compound & space group & system & functional & remark & near-Fermi-level density of states (DOS, window half-width ≈ 0.2 eV) [states/eV per atom] & DOS spin polarization near E$_{F}$ [%] & largest atomic spin magnetic moment [μ_B] \\
\hline
Ca2FeN2 & C2/m & (001) surface, 5.6 Å film & HSE & not the ground state & 0.159 & 39.62 & 2.494 \\